Computed values

SnO (P31c), (10-10) surface / r2SCAN+rVV10 / ionisation energy: 4.87 eV; vs measured: SnO (P4/nmm): ionisation energy = 4.65 eV (film, p-type, measured in air, photoelectron spectroscopy in air)
Hg2ZrDy (Fm-3m) / Meep, on r2SCAN / photomask dense-line image contrast: 94.4 % / mask-induced best-focus difference between two pitches: 9.2 nm